{"formula": "Wulff-shaped particle of tetragonal (P42/nmc) Hf0.5Zr0.5O2", "case": "with water at a chemical potential of -1.5 eV from a free molecule's energy at 0 K, from bulk and surface energies alone", "xc": "PBEsol on r²SCAN+rVV10 geometries", "remark": "the same calculation in r2SCAN+rVV10 missed its lab check; rough under about 2 nm", "equivalent sphere diameter below which it is more stable than the monoclinic (P21/c) phase (at that phase's density) [nm]": 0.72}
{"formula": "Wulff-shaped particle of tetragonal (P42/nmc) HfO2", "case": "with water at a chemical potential of -1.5 eV from a free molecule's energy at 0 K, from bulk and surface energies alone", "xc": "r²SCAN on r²SCAN+rVV10 geometries", "remark": "the same calculation in r2SCAN+rVV10 missed its lab check; rough under about 2 nm", "equivalent sphere diameter below which it is more stable than the monoclinic (P21/c) phase (at that phase's density) [nm]": 0.95}